DFT-r2SCAN gives trigonal Sc$_{3}$PdPt$_{2}$ in P-3m1, No. 164 (remark: metallic, and in good metals electrons carry most of the heat) a bulk over shear modulus of 3.27, a longitudinal sound speed of 4.48 km/s, a transverse sound speed of 2.09 km/s, a mean sound speed of 2.35 km/s, a Debye temperature of 268 K and a minimum lattice thermal conductivity of 0.71 W/(m K).
DFT-r2SCAN gives LaC6N9 in Cmcm a bulk over shear modulus of 2.16, a longitudinal sound speed of 4.53 km/s, a transverse sound speed of 2.42 km/s, a mean sound speed of 2.70 km/s, a Debye temperature of 326 K and a minimum lattice thermal conductivity of 0.85 W/(m K).
DFT-r2SCAN predicts that hexagonal RhAl$_{3}$ in P6$_{3}$/mmc, No. 194 (remark: metallic, and in good metals electrons carry most of the heat) has a bulk over shear modulus of 2.16, a longitudinal sound speed of 6.90 km/s, a transverse sound speed of 3.69 km/s, a mean sound speed of 4.13 km/s, a Debye temperature of 496 K and a minimum lattice thermal conductivity of 1.3 W/(m K).
DFT-r2SCAN gives cubic LiMgAuSn in F-43m, No. 216 (remark: metallic, and in good metals electrons carry most of the heat) a bulk over shear modulus of 3.53, a longitudinal sound speed of 3.51 km/s, a transverse sound speed of 1.59 km/s, a mean sound speed of 1.79 km/s, a Debye temperature of 203 K and a minimum lattice thermal conductivity of 0.54 W/(m K).
r²SCAN+rVV10 gives LiGaBr4 in P21/c a bulk over shear modulus of 1.60, a longitudinal sound speed of 2.56 km/s, a transverse sound speed of 1.49 km/s, a mean sound speed of 1.65 km/s, a Debye temperature of 162 K and a minimum lattice thermal conductivity of 0.34 W/(m K).
DFT-r2SCAN gives tetragonal ScNbFeRu in P4mm, No. 99 (remark: metallic, and in good metals electrons carry most of the heat) a bulk over shear modulus of 1.94, a longitudinal sound speed of 5.89 km/s, a transverse sound speed of 3.26 km/s, a mean sound speed of 3.63 km/s, a Debye temperature of 433 K and a minimum lattice thermal conductivity of 1.1 W/(m K).
DFT-r2SCAN gives tetragonal SmVO$_{4}$ in I4$_{1}$/amd, No. 141 a bulk over shear modulus of 2.84, a longitudinal sound speed of 6.14 km/s, a transverse sound speed of 3.00 km/s, a mean sound speed of 3.37 km/s, a Debye temperature of 417 K and a minimum lattice thermal conductivity of 1.2 W/(m K).
r²SCAN+rVV10 gives Ba3ScTe5 in P63/mcm (remark: metallic, and in good metals electrons carry most of the heat) a bulk over shear modulus of 1.73, a longitudinal sound speed of 3.27 km/s, a transverse sound speed of 1.87 km/s, a mean sound speed of 2.08 km/s, a Debye temperature of 191 K and a minimum lattice thermal conductivity of 0.37 W/(m K).
r²SCAN+rVV10 gives orthorhombic Ba$_{5}$Sb$_{4}$ in Cmce, No. 64 a bulk over shear modulus of 1.99, a longitudinal sound speed of 3.13 km/s, a transverse sound speed of 1.72 km/s, a mean sound speed of 1.91 km/s, a Debye temperature of 166 K and a minimum lattice thermal conductivity of 0.31 W/(m K).
DFT-r2SCAN predicts that monoclinic Ag$_{2}$OF$_{2}$ in C2/m, No. 12 has a bulk over shear modulus of 6.30, a longitudinal sound speed of 2.45 km/s, a transverse sound speed of 0.89 km/s, a mean sound speed of 1.01 km/s, a Debye temperature of 120 K and a minimum lattice thermal conductivity of 0.38 W/(m K).
DFT-r2SCAN predicts that orthorhombic Ti$_{3}$Ta$_{3}$Pt$_{2}$ in Pmm2, No. 25 (remark: metallic, and in good metals electrons carry most of the heat) has a bulk over shear modulus of 1.89, a longitudinal sound speed of 5.11 km/s, a transverse sound speed of 2.85 km/s, a mean sound speed of 3.17 km/s, a Debye temperature of 371 K and a minimum lattice thermal conductivity of 0.93 W/(m K).
r²SCAN+rVV10 predicts that triclinic C$_{17}$H$_{23}$NO$_{4}$ in P1, No. 1 has a bulk over shear modulus of 1.99, a longitudinal sound speed of 4.20 km/s, a transverse sound speed of 2.30 km/s, a mean sound speed of 2.57 km/s, a Debye temperature of 383 K and a minimum lattice thermal conductivity of 1.2 W/(m K).
DFT-r2SCAN gives tetragonal SrCoPdAs$_{2}$ in I-4m2, No. 119 (remark: metallic, and in good metals electrons carry most of the heat) a bulk over shear modulus of 2.02, a longitudinal sound speed of 4.06 km/s, a transverse sound speed of 2.21 km/s, a mean sound speed of 2.47 km/s, a Debye temperature of 272 K and a minimum lattice thermal conductivity of 0.65 W/(m K).
r²SCAN+U gives rhombohedral MnHfO$_{3}$ in R-3, No. 148 a bulk over shear modulus of 2.76, a longitudinal sound speed of 5.58 km/s, a transverse sound speed of 2.76 km/s, a mean sound speed of 3.09 km/s, a Debye temperature of 400 K and a minimum lattice thermal conductivity of 1.2 W/(m K).
r²SCAN+rVV10 gives ZrTe5 in Cm a bulk over shear modulus of 1.57, a longitudinal sound speed of 2.59 km/s, a transverse sound speed of 1.52 km/s, a mean sound speed of 1.68 km/s, a Debye temperature of 157 K and a minimum lattice thermal conductivity of 0.31 W/(m K).
DFT-r2SCAN predicts that cubic Yb$_{4}$MgPd in F-43m, No. 216 (remark: metallic, and in good metals electrons carry most of the heat) has a bulk over shear modulus of 2.19, a longitudinal sound speed of 2.68 km/s, a transverse sound speed of 1.43 km/s, a mean sound speed of 1.59 km/s, a Debye temperature of 155 K and a minimum lattice thermal conductivity of 0.33 W/(m K).